Zn16Zr15TiN32 (Pm) by r2SCAN -> elastic shear modulus 45 GPa, E 124 GPa
Rb24Th12Se37 (#1) by r²SCAN+rVV10 -> elastic shear modulus 15 GPa, E 39 GPa
AlTi4N5 (#156) by r2SCAN -> elastic shear modulus 148 GPa, E 373 GPa
SrMgZnN2 (#143) by r2SCAN -> elastic shear modulus 80 GPa, E 193 GPa
MgNi4H5 (#87) by r2SCAN -> elastic shear modulus 55 GPa, E 148 GPa
ScHfIrPtSb2 (#160) by r2SCAN -> elastic shear modulus 69 GPa, E 178 GPa
YZnO2F (#160) by r2SCAN -> elastic shear modulus 51 GPa, E 135 GPa
TiRuRhAl (#216) by r2SCAN -> elastic shear modulus 135 GPa, E 337 GPa
ordered GeSe0.25S0.75 (#2) by r²SCAN+D4 -> elastic shear modulus 21 GPa, E 51 GPa
Li2PdSi (P42/mmc) by r2SCAN -> elastic shear modulus 42 GPa, E 110 GPa
ZnSb2 (#92) by r²SCAN+rVV10 -> elastic shear modulus 24 GPa, E 63 GPa
GaAlSe3 (#9) by r²SCAN+rVV10 -> elastic shear modulus 24 GPa, E 60 GPa
Cu2AuVSe4 (#112) by r2SCAN -> elastic shear modulus 20 GPa, E 51 GPa
CsMnCrF7 (C2) by r²SCAN+U -> elastic shear modulus 28 GPa, E 69 GPa
Tl2BaSnTe4 (I-42d) by r²SCAN+rVV10 -> elastic shear modulus 11 GPa, E 30 GPa
orthorhombic LiO2 by r2SCAN -> elastic shear modulus 38 GPa, E 93 GPa
ZnBe3Te4 (#5) by r2SCAN -> elastic shear modulus 37 GPa, E 92 GPa
Ca7Si2Bi2 (#166) by r2SCAN -> elastic shear modulus 21 GPa, E 53 GPa
MnSiB (#107) by r2SCAN -> elastic shear modulus 212 GPa, E 505 GPa
CaHfNi2Sb2 (#115) by r2SCAN -> elastic shear modulus 64 GPa, E 157 GPa
Hf3V4N8 (P63/mmc) by r2SCAN -> elastic shear modulus 189 GPa, E 460 GPa
LaY(BO3)2 (#14) by r2SCAN -> elastic shear modulus 43 GPa, E 112 GPa
Ag2BiNi2V2O8(AsO4) (#9) by r²SCAN+U -> elastic shear modulus 34 GPa, E 91 GPa
Cd2ZnI6 (#162) by r2SCAN -> elastic shear modulus 6 GPa, E 16 GPa
GaAlGeSiAs2 (#186) by r²SCAN+rVV10 -> elastic shear modulus 51 GPa, E 125 GPa
MnNiAs (#62) by r2SCAN -> elastic shear modulus 40 GPa, E 108 GPa
FeGaRh2O6 (#146) by r²SCAN+U -> elastic shear modulus 91 GPa, E 242 GPa
Ba3Ta2Nb4Si4O26 (#8) by r2SCAN -> elastic shear modulus 70 GPa, E 169 GPa
Na3F2 (#166) by r2SCAN -> elastic shear modulus 11 GPa, E 30 GPa
Sc2SiS (#166) by r2SCAN -> elastic shear modulus 48 GPa, E 122 GPa
Ag2ZnO2 (C2/c) by r2SCAN -> elastic shear modulus 15 GPa, E 43 GPa
Ba3NiO4 (#148) by r²SCAN+U -> elastic shear modulus 34 GPa, E 90 GPa